DFT results

gas-phase reaction AlH2Cp → AlH2 + Cp
functional: r2SCAN-D4//PBE0-D3(BJ)
remark: not checked against measurements
reaction enthalpy at 298 K: 323.0 kJ mol⁻¹

S substituting for Rh at the coincidence interface of RhAl(110) with O-terminated α-quartz SiO2(0001), most stable site, one solute atom per 1.25 nm², matched at 10:6 surface cells, rotated by 0°, SiO2 strained by 0.9% and -1.1%
functional: r2SCAN
remark: an idealized interface, with no sites tried inside the SiO2; the partner has distorted
shortest S-Rh distance from the solute: 2.31 Å
shortest S-Al distance from the solute: 2.68 Å
shortest S-O distance from the solute: 3.07 Å
Bader charge of solute S: -0.58 e
Voronoi cell volume of the S solute: 16.8 Å³

substitutional Al on an Ga site with added F near the amorphous Al₂O₃/amorphous InGaZnO₄ interface, 2.2 Å into the amorphous InGaZnO4 from interface 1
functional: r2SCAN
remark: one site in one model; a metastable level in HSE06; the glass itself may hold the carrier; the same calculation in HSE06 missed its lab check
defect level (+1/0) above EV of a-InGaZnO₄: 0.27 eV

gaseous ZnMe(OMe)
functional: PBE0-D3(BJ)
dipole moment μ: 1.58 D
energy of the highest occupied molecular orbital: -7.15 eV
calculated energy difference between the LUMO and the HOMO: 6.59 eV
zero-point vibrational correction: 201.4 kJ mol⁻¹
standard molar entropy at 298 K: 347 J/(mol K)
harmonic wavenumber of the strongest infrared band: 1145 1/cm

gas-phase reaction AsH2(tBu) + HF → AsH2F + isobutane
functional: CCSD(T)//PBE0-D3(BJ)
remark: not checked against measurements; the barrier from the reactants' complex may be much higher
single-step enthalpy barrier at 298 K from separated reactants: 242.7 kJ mol⁻¹

an adlayer of OH on Co/Si-terminated CoSi(100), 1.17 nm² cell
functional: optB88-vdW//rev-vdW-DF2
remark: not checked against measurements; the surface itself rearranges; at best metastable in rev-vdW-DF2; lies above a mixture of thinner and denser layers in rev-vdW-DF2
mean formation energy per adsorbate at 10.2 per nm², against H₂O(g) and H₂(g): -0.67 eV

gaseous TiCl(OMe)2, name: chlorodimethoxotitanium
functional: ωB97M-V//ωB97X-D3(BJ)
energy of the optimised cation relative to the vertically ionised molecule: -0.33 eV

hydrogenated amorphous silicon nitride (SiN:H) with 20% H (modelled as Si44N62H26), one He atom, at one cell's bottleneck, in a ring of 8 Si and 8 N atoms, centred 1.79 Å from the nearest atom of the undisturbed glass, closest contact He to H 1.99 Å
functional: r2SCAN+rVV10
remark: the glass is a bond-switching model
jump distance: 2.4 Å
net displacement of the most displaced host atom in the barrier-crossing event: 0.1 Å
energy barrier for that single jump from its higher-energy side at coarser settings: 0.08 eV
Em of that single hop from its lower-energy site (coarser settings): 0.40 eV

the reaction RuCl4* → RuCl3* + Cl* on Al-terminated RuAl(100)
functional: RPBE//rev-vdW-DF2
reaction barrier measured from the adsorbed reactant: 0.47 eV
apparent activation energy relative to the gas-phase reactant: -5.03 eV

loss of one H atom from adsorbed CH₃CH₂C to the surface, forming CH₃CHC* and H*, on Al-terminated Al₃Ti(110)
functional: optB88-vdW//rev-vdW-DF2
remark: the same calculation in rev-vdW-DF2 missed its lab check
reaction barrier measured from the adsorbed reactant: 0.62 eV

first intermediate in the aqueous cleavage of the Si-O bond of Si(OH)3-OSiF3 (a cluster model of SiO2) by water, 3 further explicit waters, in pure water, associative path; at this point: adduct
functional: B3LYP-D4/C-PCM
Si-O bond distance (bond to the leaving group): 1.768 Å

beta-Si3N4 (P63/m), interstitial Ta, charge -2, spin 1/2, about C1 symmetry, nucleus: Si with 4 N at 1.83 to 1.93 Å, 2.85 Å from the atom with the most spin
functional: PBEsol on HSE06 geometries
remark: a lower, rearranged state exists; the isotropic part lacks core polarization
Si-29 contact hyperfine constant: 30.6 MHz
b(²⁹Si) (A∥ = a + 2b): 1.21 MHz

gas-phase reaction C6H5NH2 + Si(OCH3)(OSiH3)3 → CH3OH + Si(OSiH3)3(NHC6H5), second reactant: a molecular model of a methoxy group; surface modeled: silica
functional: ωB97M-V//ωB97X-D3(BJ)
Eckart-barrier tunneling enhancement factor at the highest saddle point at 100 °C: 1
Eckart-barrier tunneling enhancement factor at the highest saddle point at 200 °C: 1
Eckart-barrier tunneling enhancement factor at the highest saddle point at 300 °C: 1
Eckart-barrier tunneling enhancement factor at the highest saddle point at 400 °C: 1

neutral Li atom interacting with a neutral Hg atom in vacuum, lowest electronic state found, relative to the separate atoms
functional: scalar-relativistic Hartree-Fock
remark: not checked against measurements
interaction potential at an internuclear distance of 1.5 Å: 6.931 eV
interaction potential at an internuclear distance of 1.6 Å: 5.121 eV
interaction potential at an internuclear distance of 1.8 Å: 2.816 eV
interaction potential at an internuclear distance of 2 Å: 1.533 eV
interaction potential at an internuclear distance of 2.2 Å: 0.830 eV
interaction potential at an internuclear distance of 2.4 Å: 0.450 eV

amorphous In-Zn-O with In:Zn = 1:3, Zn atom (bonded to 4 O; 3.32 Å from the defect) at an O vacancy (charge +2; the missing O was bonded to 1 In and 4 Zn; nearest metals Zn at 2.0 Å, Zn at 2.0 Å, In at 2.3 Å, Zn at 2.8 Å and Zn at 2.9 Å)
functional: LAK on r2SCAN geometries
remark: such values missed their lab check; a learned potential made the glass
⁶⁷Zn C_Q: -15.0 MHz

the reaction CH2C(CH2)N* → CH2CN* + CH2* on Si-terminated NiSi2(111)
functional: rev-vdW-DF2
remark: this method missed its lab check
reaction barrier measured from the adsorbed reactant: 1.84 eV

diamond-cubic Ge (Fd3̄m), interstitial Al atom, charge +1, no free-carrier scattering, 1e20 defects/cm³, 300 K, relaxation-time approximation
functional: HSE06 (partly with r2SCAN force constants) + T-matrix and Boltzmann transport
remark: the same calculation in r2SCAN missed its lab check on dopants that give free carriers; from a small supercell, whose images affect the defect strongly
ν at 50% cumulative κL: 1.1 THz
mean free path below which phonons carry 50% of the heat: 1000 nm

gas-phase dissociation GeMe3(NHtBu) → GeMe3 + NHtBu
functional: r2SCAN-D4//ωB97X-D3(BJ)
remark: not checked against measurements
ΔE_diss(0 K): 3.24 eV

ScNiP (scandium nickel phosphide) (Pnma), r2SCAN structure, axes b < a < c
functional: r2SCAN
remark: its Fermi surface is small, so slight doping could change this greatly
ρλ along the a axis at constant λ: 451 ×10⁻¹⁶ Ω m²
b-axis ρ₀λ figure of merit in the constant-mean-free-path approximation: 169 ×10⁻¹⁶ Ω m²
ρ₀λ product along c (constant mean free path approximation): 359 ×10⁻¹⁶ Ω m²
constant-mean-free-path ρλ (harmonic mean over the three principal axes): 274 ×10⁻¹⁶ Ω m²

Ge-alloyed polar Pca2₁ Hf₀.₅Zr₀.₅O₂ with Ge on 6.25% of cation sites, clamped to the polar phase's (111) plane at +1% biaxial strain, in its own lowest orientation, one quasi-random Hf15Zr15Ge2O64 cell
functional: r2SCAN+rVV10
effective CN of O: 3.2
average first-shell bond length of O: 2.112 Å

6-cation-layer unsupported (001) slab of anatase TiO₂ (space group I41/amd), 2×2 cell, with 6 HF taken up on each face per 57 Å² cell
functional: r2SCAN+rVV10
remark: the same calculation in HSE06 missed its lab check; some molecules are loosely bound and turn easily; sensitive to the arrangement of H; the k-mesh can miss a band edge
IE from the bulk valence band edge (two-face mean): 7.87 eV

CHCHCHCHCHO* → CHCHCHCHCO* + H* on Co(0001)
functional: harmonic transition-state theory on r2SCAN+rVV10//rev-vdW-DF2
remark: the same calculation in rev-vdW-DF2 missed its lab check on barriers; its magnetic state may differ from rev-vdW-DF2's
log₁₀ of the forward rate constant kf (s⁻¹) at 200 °C: 9.6
log₁₀ of the forward rate constant kf (s⁻¹) at 300 °C: 10.2
log₁₀ of the forward rate constant kf (s⁻¹) at 400 °C: 10.7
log10(k_rev/s⁻¹) at 300 °C, per site at unit coverages: 10.2

HfZrO₄ (hafnium zirconium oxide) (Pc), interstitial H atom complexed with a substitutional W impurity at the Hf site, an ordered alloy, in its lowest form at each charge
functional: HSE06
remark: not checked against measurements
relaxation volume ΔV_rel of the 0 charge state: -2.1 Å³

Ir (Fm-3m), in biaxial tension in (100), equal strains in the plane, free along its normal
functional: r2SCAN
remark: past the first instability in r2SCAN
Ir–Ir bond length (most elongated bond, biaxial strain ε = 14%): 3.098 Å

the gas-phase insertion SiH4 + SiH2 → Si2H6
functional: PW6B95-D3(BJ)//ωB97X-D3(BJ)
remark: the same calculation in ωB97M-V missed its lab check on activation energies; part of the path wasn't followed, so the barrier may be higher
298 K enthalpy of the transition structure on the singlet PES relative to infinitely separated reactants: -44.8 kJ mol⁻¹

near-interface Si dangling bond with three O neighbours in SiO₂ on the polar 4H-SiC surfaces, 4.6 Å into the amorphous SiO2 from interface 1, the Si face, (0001), of 4H-SiC against SiO2, total charge 0, reaction: Si• + HCl → Si-Cl + H
functional: r2SCAN+rVV10
remark: one path at one site in one model; not checked against measurements
activation barrier in the forward direction: 0.40 eV
backward barrier: 0.60 eV
reaction energy: -0.20 eV

zinc blende AlP (F4̄3m), interstitial Co atom
functional: r2SCAN with HSE06 band edges
remark: a lower state may be missing; such peaks were too low in GaN
Eem (radiative h⁺ capture, initial charge 0): 1.43 eV

the aqueous cleavage of the Si-O bond of SiF3-OSiH3 (a cluster model of SiO2) by HO2⁻ (keeping its O-O bond), 3 further explicit waters, etchant at 1 mol/L, associative path
functional: PBE0-D3(BJ)/SMD//B3LYP-D4
remark: this method missed its lab check
ΔG‡ at 25 °C (maximum rise in G from the reactants or any prior on- or off-path minimum): 59.7 kJ mol⁻¹
log10 of the pseudo-first-order Eyring rate constant per bond in s⁻¹ at 25 °C and 1 mol/L etchant: 2.3

bare amorphous InGaZnO₄ substrate, F atom (bonded to Si, and to Zn of the surface) of intact adsorbed SiF4, coverage 0.86 per nm²
functional: HSE06 ΔSCF on r2SCAN+rVV10 geometries
remark: its lab check passed, but had no case like this; one small patch, and a learned potential made the glass
F 1s XPS binding energy referred to the vacuum level of the surface before adsorption and calibrated to a single measured peak: 691.56 eV

MoOCl₄* → MoCl₄* + O* on Mo(110) with 10.7 × 10¹⁴ O atoms/cm² present beforehand, 1.12 nm² cell
functional: rev-vdW-DF2
remark: this method missed its lab check on clean surfaces' barriers; the layer has a lower arrangement that the search missed; the barrier may be far too high, as the path may not begin at the reactant's lowest pose; the layer rearranges into a higher form than its reference, and a lower one may exist
apparent activation energy relative to the gas-phase reactant: -2.11 eV
change in transition-state energy from the clean surface, with both energies relative to the gas: 3.81 eV

the aqueous cleavage of the Si-Cl bond of Si(OSiH3)2(OH)-Cl (a cluster model of SiO2 with leftover Cl) by acid hydrolysis with H3O⁺, 3 further explicit waters, etchant at 1 mol/L, associative path
functional: ωB97M-V/SMD//B3LYP-D4
remark: this method missed its lab check; probably too high, as the hydronium must stay beside the bond
largest free energy barrier at 25 °C measured from the reactants or any preceding minimum: 69.6 kJ mol⁻¹
log10 of the pseudo-first-order Eyring rate constant per bond in s⁻¹ at 25 °C and 1 mol/L etchant: 0.6
per-bond log_10(k_TST/L mol⁻¹ s⁻¹) at 25 °C in the dilute limit: 0.6

Y_Pd in free-standing monolayer penta-PdSe₂
functional: HSE06
remark: such sites, shapes and spins missed their lab check
M_tot (spin only, q = -1): 0.0 μB
d_min(Y–Se) in charge state -1: 2.61 Å
Bader charge of Y for the defect in charge state -1: 1.89 e